First-principles data

neutral Co atom interacting with a second neutral Co atom in vacuum, energy: CM frame, scattering: classical, potential: repulsive part, state: lowest found by scalar-relativistic ωB97M-V (remark: not checked against measurements) → σMT(E = 100 eV) 3.05 Å², σMT(E = 300 eV) 1.91 Å², σMT(E = 1000 eV) 1.04 Å², σMT(E = 3000 eV) 0.558 Å²
elementary step Al(acac)(CH3CH(CH2)CH3)2* → Al(acac)(CH3CH(CH2)CH3)* + CH3CH(CH2)CH3* over Al3Sc(111) with mixed Al/Sc termination, acac: acetylacetonate by harmonic transition-state theory on RPBE//rev-vdW-DF2 → common logarithm of the rate constant of the back reaction in s⁻¹ per site, at 300 °C and unit coverages -0.6, log10 of the reactive sticking coefficient at 300 °C -26.5
MoO2Cl2 on unpassivated, bare Pd(111), coverage 0.95 per nm², reacted: split into MoO2Cl (on Pd) and Cl (on Pd), 1 Mo-Cl bond opened by vdW-DF2 (remark: the same calculation in r2SCAN+rVV10 missed its lab check; other products may be lower) → adsorption energy with surface reaction, referenced to the gas-phase molecule (exothermic negative) -1.10 eV
In substituting for one Rh atom at a depth of 0.2 Å in Al/Rh-terminated RhAl(110), structural relaxation displaces indium from the site by BEEF-vdW on rescaled rev-vdW-DF2 geometries (remark: the same calculation in rev-vdW-DF2 missed its lab check on pure metals) → ΔE_sub (In from InH3(g) − 3/2 H2(g), Rh to Rh(s)) -0.94 eV, seg. energy (ref. like site at depth 4.3 Å, negative favors this site) -2.96 eV
InGaZnO4 (amorphous, low density, 5.53 g/cm³), In atom (bonded to 5 O; 3.64 Å from the defect) at interstitial H (charge +1; as a hydroxyl; nearest metals Ga at 2.3 Å, Zn at 2.6 Å, Zn at 2.9 Å, Zn at 3.6 Å and Zn at 3.6 Å) by r2SCAN (remark: such values missed their lab check, which had only other elements; a learned potential made the glass; includes a lasting rearrangement of the glass) → ¹¹⁵In NQCC (C_Q) 175 MHz, η (EFG) 0.53
two-atom system of uncharged Kr and La in free space, best candidate found for the electronic ground state by scalar-relativistic r2SCAN → energy gap between the two lowest electronic configurations found at 3.25 Å 0.02 eV, energy gap between the two lowest electronic configurations found at 3.5 Å 0.02 eV
the reaction CH3NC* → CH2NC* + H* on Si-terminated Mo5Si3(110) by harmonic transition-state theory on optB88-vdW//rev-vdW-DF2 (remark: the same calculation in rev-vdW-DF2 missed its lab check on barriers) → log10(kf/s⁻¹) at 200 °C 4.8, log10(kf/s⁻¹) at 300 °C 6.1, log10(kf/s⁻¹) at 400 °C 7.1, common logarithm of the rate constant of the back reaction in s⁻¹ per site, at 300 °C and unit coverages 5.4
AcBbA BcCaB → AcBbA CaAbC sliding pathway of bilayer α-In2Se3 with its four-coordinate sides face to face, +2% in-plane biaxial strain, sites labeled bottom to top, uppercase for anions and lowercase for cations by LDA (remark: not checked against measurements) → monolayer (1L) 2D stiffness C11 63.7 N/m, monolayer (1L) 2D stiffness C12 23.2 N/m
the reaction CH* → C* + H* on Al/Ni-terminated NiAl(110) by rev-vdW-DF2 → TS C···H distance (bond cleavage) 1.72 Å, absolute value of the transition-state imaginary frequency, frozen slab 838 cm⁻¹, total net Bader charge of the adsorbed species in the TS geometry -1.72 e, zero-point energy contribution to the forward activation barrier -0.13 eV
gas-phase dissociative electron attachment e⁻ + GeCl3(SMe) → GeCl3 + SMe⁻ by r2SCAN-D4//ωB97X-D3(BJ) (remark: not checked against measurements) → thermochemical reaction threshold ΔE(0 K) 1.18 eV
Ru(EtCp)2 adsorbed on Ru(10-11) by detailed balance with unit sticking on r2SCAN+rVV10//rev-vdW-DF2 (remark: the same calculation in rev-vdW-DF2 missed its lab check on binding energies) → log10 of the rate constant for desorption in s⁻¹ at 200 °C -4.7, log10 of the rate constant for desorption in s⁻¹ at 300 °C -0.7, log10 of the rate constant for desorption in s⁻¹ at 400 °C 2.0
a 3-layer stack of BN in Ab Bc Ca stacking, sites lettered from the bottom, anions in capitals by HSE06 on r2SCAN+rVV10 geometries (remark: not checked against measurements) → atom-averaged electrostatic potential of layer 2 minus that of layer 1 (counting from the bottom) 131.5 mV, atom-averaged electrostatic potential of layer 3 minus that of layer 2 (counting from the bottom) 91.9 mV
gas-phase reaction Si(NCO)4 → Si(NCO)3 + NCO by ωB97M(2)//PBE0-D3(BJ) (remark: not checked against measurements) → bond dissociation enthalpy, ΔH_298 523.2 kJ mol⁻¹
otherwise hydrogen-covered GaN(0001) surface, reaction SiH4(g) + NH2* → NH(SiH3)* + H2(g) (exchange with a surface group; the two bonds swap partners) at a surface Ga atom, θ(H) = 3/4, H adsorbed on a neighbouring Ga atom, in-plane cell area 1.05 nm² by RPBE//r2SCAN+rVV10 (remark: not checked against measurements; a higher saddle may lie on the way; the saddle covers only a later part of the step; the surface rearranged as it relaxed) → barrier height with respect to the start of the path 1.17 eV, energy of the transition state above the separated reactants 0.38 eV, Eb,rev referenced to the adsorbed products 0.41 eV
SF4 adsorbed on hydroxylated monoclinic ZrO2(-111), with 4.5 bridging OH per nm², coverage 0.75 per nm², reacted: split into SF3 (on O and Zr) and F (on Zr), 1 S-F bond opened by ωB97M-V//r2SCAN+rVV10 (remark: not checked against measurements; other products may be lower) → adsorption energy with surface reaction, referenced to the gas-phase molecule (exothermic negative) -1.41 eV
gaseous ZnEt(NHMe), name: ethyl(methylamido)zinc by r2SCAN-D4//ωB97X-D3(BJ) (remark: not checked against measurements) → VIE 7.79 eV, AIE 7.59 eV
orthorhombic iridium monosilicide (IrSi) (space group Pnma, no. 62), stoichiometric composition by PBEsol + transition-state theory with r2SCAN vibrations (remark: the same calculation in r2SCAN missed its lab check on diffusion in compounds; the perfect crystal would probably distort at 0 K; the crystal distorts easily, so it may depend on the cell; may not be converged with the cell's size; a lower path may exist) → activation energy for net-transport (non-tracer) diffusion of whole formula units along the b axis at 300 °C 3.63 eV, log10 of the mass-transport (not tracer) diffusion coefficient of whole formula units in cm²/s at 100 °C along the b axis -53.0, log10 of the mass-transport (not tracer) diffusion coefficient of whole formula units in cm²/s at 300 °C along the b axis -35.9, log10 of the mass-transport (not tracer) diffusion coefficient of whole formula units in cm²/s at 400 °C along the b axis -31.2
amorphous In-Ga-Zn oxide (In:Ga:Zn = 10:1:1), In atom (neighbours O at 2.10, 2.11, 2.15, 2.27 and 2.34 Å; H at 1.89 Å; nearest metal Zn at 2.93 Å; 1.89 Å from the defect) at interstitial H (charge -1; as H on metal; nearest metals In at 1.9 Å, In at 1.9 Å, In at 2.4 Å, Zn at 2.7 Å and In at 3.0 Å) by r2SCAN (remark: such values missed their lab check, which had only other elements; a learned potential made the glass; usually not the lowest form at this charge) → ¹¹⁵In NQCC (C_Q) 269 MHz, η (EFG) 0.34
chain-C6 adsorbed on Si-terminated tetragonal MoSi2(112), chain-C6: a chain of bare carbon atoms by r2SCAN+rVV10//rev-vdW-DF2 (remark: the same calculation in rev-vdW-DF2 missed its lab check) → formation energy (reference species: CH4(g), H2(g)) 11.02 eV
otherwise H-covered Ge(001)-2×1, strained by −3.0% in its plane, reaction B2H6(g) → BH3* + BH3(g) (dissociative adsorption) at the two atoms of one dimer (bare Ge and bare Ge), 2.41 nm² cell by RPBE//r2SCAN+rVV10 (remark: r2SCAN+rVV10 missed its lab check on barriers; a lower path may exist; no saddle was found) → barrier height referenced to the adsorbed state 1.23 eV, overall activation energy, largest rise from any state to a later one, with desorption included 1.43 eV
gaseous ZrF3(NMe2)⁺, doublet, cation of: (dimethylamido)trifluorozirconium by ωB97X-D3(BJ) → Zr–F distance (center to ligand) 1.871 Å, r(Zr-N) 2.221 Å, smallest ∠(F–Zr–F) 113 deg, largest F–Zr–F bond angle 115 deg, min ∠F-Zr-N 103 deg, maximum F-Zr-N angle 104 deg
tetragonal niobium monoarsenide (NbAs) (space group I41md, no. 109), free-standing (001) nanofilm (thickness 0.59 nm), 4-atomic-layer asymmetric slab, ordered H adsorption on the Nb-terminated top side at 8.3 × 10¹⁴ atoms/cm², 300 K, conduction along the low-conductance in-plane <100> axis by PBEsol on rescaled r2SCAN geometries (remark: not checked against measurements; functionals differ widely on its moments) → ballistic conductance per width G/W at -0.2 eV relative to the Fermi level 3.31 G₀/nm, ballistic conductance per width G/W at -0.1 eV relative to the Fermi level 2.77 G₀/nm, ballistic conductance per width G/W at +0.1 eV relative to the Fermi level 3.30 G₀/nm, ballistic conductance per width G/W at +0.2 eV relative to the Fermi level 1.97 G₀/nm
Si•(Si₂O) dangling bond near the SiO2/Si0.75Ge0.25(001) interface with the Si0.75Ge0.25 held to the Si in-plane lattice, 0.7 Å into the Si0.75Ge0.25 from interface 2, total charge 0, reaction: Si• + HF → Si-F + H by RPBE + transition-state theory with a kT/h prefactor (remark: one path at one site in one model; the released atom ends up bonded, not free; not checked against measurements) → base-10 logarithm of the zero-point-corrected forward rate in s⁻¹ at 125 °C 6.2, base-10 logarithm of the zero-point-corrected forward rate in s⁻¹ at 400 °C 9.2, log10 of the ZPE-corrected reverse rate constant in s⁻¹ at 125 °C -5.6, log10 of the ZPE-corrected reverse rate constant in s⁻¹ at 400 °C 2.2
gas-phase ion-pair formation e⁻ + SiF3(hfac) → SiF3⁺ + hfac⁻ + e⁻, hfac: hexafluoroacetylacetonato by PBE0-D3(BJ)//ωB97X-D3(BJ) (remark: not checked against measurements) → thermochemical reaction threshold ΔE(0 K) 9.70 eV
D019 Al3Y(0001) with a flat, clean surface, minimal surface repeat unit by r2SCAN → Δd12/d12 -0.3 %
the gas-phase dissociative electron attachment e⁻ + SiF3(Me-amd) → SiF3 + Me-amd⁻, Me-amd: N,N'-dimethylacetamidinato by PBE0-D3(BJ)//ωB97X-D3(BJ) (remark: not checked against measurements) → thermochemical reaction threshold ΔE(0 K) 3.00 eV
monoclinic hafnium(IV) oxide, Nb_Hf center, spin-polarized, total moment 0 μB at charge state +1 and 1 μB at charge state 0 by DD-r2SCAN (remark: such values missed their lab check) → free-to-bound emission linewidth at 0 K (electron capture in charge state +1) 0.59 eV
H⁺ dissociation from C5H10NO2⁺ (the conjugate acid of C5H9NO2) in aqueous medium, ligand, in any protonation state: L-prolinate by ωB97M-V/C-PCM//B3LYP-D4 with no outer waters and a literature proton hydration energy (remark: the same calculation in ωB97M-V/SMD missed its lab check) → −log Ka at 25 °C 1.0
a-SiO2 functionalized with OH at 4.1 groups/nm², F atom (bonded to Si of the surface) of reacted WF6 (split into F5W (on O) and F (on Si)), at a coverage of 0.69/nm² by r2SCAN ΔSCF on r2SCAN+rVV10 geometries (remark: its lab check passed, but had no case like this; one small patch, and a learned potential made the glass; the surface is metastable, as it has a lower form; other products may be lower) → F 1s XPS peak position on a binding-energy scale zeroed at the adsorbate-free surface's vacuum level and calibrated with one measured line 692.53 eV
anatase TiO2 with 2 Al for Ti and 1 Mo for Ti in 8 formula units, lowest arrangement found, stress-free, space group Cm by r2SCAN+rVV10 (remark: not checked against measurements) → greatest distance of any O atom from its ideal site 0.11 Å
non-crystalline In–Ga–Zn oxide with [In]:[Ga]:[Zn] = 4:1:1, Ga atom (bonded to 5 O; 3.67 Å from the defect) at interstitial H (charge +1; as a hydroxyl; nearest metals Ga at 2.5 Å, In at 2.5 Å, In at 2.5 Å, Zn at 2.7 Å and In at 3.3 Å) by LAK on r2SCAN geometries (remark: such values missed their lab check; a learned potential made the glass) → ⁷¹Ga NMR quadrupolar coupling parameter C_Q -13.9 MHz
non-crystalline In–Ga–Zn oxide with [In]:[Ga]:[Zn] = 4:2:3, Ga atom (bonded to 4 O; 3.99 Å from the defect) at an O vacancy holding one H (charge +1; as H on metal; the missing O was bonded to 3 In; nearest metals In at 2.0 Å, In at 2.2 Å, In at 2.2 Å, Ga at 3.0 Å and Zn at 3.1 Å) by LAK on r2SCAN geometries (remark: such values missed their lab check; a learned potential made the glass) → ⁷¹Ga NMR quadrupolar coupling parameter C_Q 23.6 MHz